Simulation summary

amorphous phase of InGaZnO₄ (3 K/ps quench), Ga atom (bonded to 5 O; 3.11 Å from the defect) at an O vacancy (charge +2; the missing O was bonded to 1 Ga and 2 Zn; nearest metals Ga at 2.0 Å, Zn at 2.1 Å, Zn at 2.7 Å, Ga at 3.1 Å and Ga at 3.1 Å) by DFT-r2SCAN (remark: not checked against measurements; a learned potential made the glass; the structure isn't a minimum in HSE06; includes a lasting rearrangement of the glass; without the cell's charged background, about 0.2 eV higher per unit of positive charge; with the core hole its sign may differ) => initial-state contribution to the Ga 1s binding energy shift from the average over Ga atoms in the defect-free film -0.25 eV, Ga 1s BE shift (initial state only, same atom, defective minus pristine) -0.18 eV
antipolar Pbca-ZrO₂ with 3.12% of the host cations replaced by gallium and 3.12% by tantalum, stress-free, Zr₃₀GaTaO₆₄ SQS supercell, one configuration by r2SCAN+rVV10 => average volume per cation 33.39 Å³
tetragonal (P42/nmc) ZrO2 with Sc on 6.25% of the cation sites and compensating vacancies on 1.56% of the O sites, clamped to the polar phase's (001) plane at -2% biaxial strain, in its own lowest orientation, one quasi-random Zr30Sc2O63 cell by DFT (LDA) (remark: the same calculation in r2SCAN+rVV10 missed its lab check) => tr(ε^S)/3 (static, relative) 33.7, static relative permittivity perpendicular to the film plane, strain held fixed, 4-fold axis lying in the plane 41.8, smallest principal component of the clamped static dielectric tensor 21.3, intermediate principal static dielectric constant at constant strain 37.7, greatest principal value of the static relative permittivity tensor at zero strain change 42.1
Al(CH3)2Cl on mono-H-terminated Ge(100)-2×1 (one H per dimer atom), molecular adsorption, coverage 0.78 nm⁻² by RPA+rSE@PBEsol//r2SCAN+rVV10 (remark: not checked against measurements; counts from the monomer, though the vapour can be largely dimers) => adsorption energy (negative if bound) -0.70 eV
charge-compensated Gd/Ce co-doped polar orthorhombic HfO₂ (Pca2_1) with Gd on 12.5% and Ce on 6.25% of cation sites and vacancies on 3.12% of O sites, stress-free, Hf₂₆Gd₄Ce₂O₆₂ SQS supercell, one configuration by r2SCAN+rVV10 (remark: the polar phase is strongly distorted) => mass density 9.879 g/cm³, effective frequency of the polar phonons 269 1/cm
NbAs [I41md], free-standing 1.18 nm thick (001) film, 8 atomic layers, unlike faces with the top one Nb-terminated, with 8.3 F atoms/nm² adsorbed in an ordered layer on the top face, 300 K, current along the less conductive in-plane <100> axis by PBEsol + non-self-consistent spin-orbit coupling on rescaled r2SCAN geometries (remark: not checked against measurements) => ballistic Landauer conductance per width 3.76 G₀/nm, G_ballistic/A 0.249 ×10¹⁵ S/m², ratio of ballistic conductance per cross-sectional area to that of the bulk 5.37, CRTA conductivity divided by the bulk value at identical τ 3.51
Si–C bond-breaking reaction of Si(CH₂SiH₃)(OH)₂-CH₂SiH₃ (a cluster modeling SiC or SiCO) with F⁻ in water, 1 M etchant, 3 more waters treated explicitly, associative channel by ωB97M-V/SMD//B3LYP-D4 (remark: this method missed its lab check; the change with temperature is unreliable) => overall free-energy barrier ΔG‡ (80 °C, largest climb from the reactants or any earlier minimum) 153.3 kJ/mol, log10 of the reaction rate per bond in 1/s from the Eyring equation at 80 °C with 1 M etchant -9.8
GaN [P6₃mc], wurtzite phase, (0001) biaxial tension, equal in-plane strains, zero stress normal to the plane by DFT-r2SCAN => Ga-N bond length (most elongated bond) under a biaxial strain of 10% 2.088 Å, Ga-N bond length (most elongated bond) under a biaxial strain of 12% 2.119 Å, Ga-N bond length (most elongated bond) under a biaxial strain of 14% 2.144 Å, Ga-N bond length (most elongated bond) under a biaxial strain of 15% 2.152 Å, Ga-N bond length (most elongated bond) under a biaxial strain of 15.2% 2.151 Å, Ga-N bond length (most elongated bond) under a biaxial strain of 16% 2.135 Å